1. CaMg2Cu2 in Cmc21, (110) surface, 8.1 Å film: DFT-LDA near-Fermi-level density of states (DOS, window half-width ≈ 0.2 eV) 0.561 states/eV per atom
2. Pd8Al, (001) surface slab, ~8 Å thick, outermost Al replaced by Ga: DFT (PBEsol) near-Fermi-level density of states (DOS, window half-width ≈ 0.2 eV) 1.232 states/eV per atom